According to DFT (r2SCAN), an O vacancy with added H near the interface of amorphous SiO2 on amorphous InGaZnO4 (model 2) (3.2 Å into the amorphous InGaZnO4 from interface 1) (remark: one site in one model; a nearby site is lower; a lower state of another sort isn't counted; a lower structure may be missing; the passivant doesn't stay bonded at the defect; binding against interstitial H probably comes from the glass's unlike sites, not an attraction; includes a wider rearrangement of the stack; an unsure charge correction; not checked against measurements) has an E_B, positive when bound, relative to interstitial H 5.0 Å deep in amorphous InGaZnO4, E_F at the centre of the amorphous InGaZnO4 gap of 1.75 eV.